Calculated properties

According to r²SCAN ΔSCF on r²SCAN+rVV10 geometries, a surface O atom (bonded to 3 Hf, and to Hf of the adsorbate; 0.5 Å below the adsorbate-free surface's top heavy atom; one of 2 alike) beside the adsorbed product of the step Hf(NMe2)4 → Hf(NMe2)3* + NMe2* on bare monoclinic HfO2(-111) (coverage 0.76 per nm²) (remark: its lab check passed, but had no case like this; the product may have lower forms) has an O 1s BE (vs. E<sub>vac</sub> of the adsorbate-free surface, one-point calibration to experiment) of 535.49 eV, a binding energy offset of the oxygen 1s photoemission peak from the substrate's own peak of 0.00 eV, an initial-state O 1s chemical shift referenced to the substrate signal of 0.09 eV and an O 1s core-level shift from the substrate line (final-state part only) of -0.09 eV.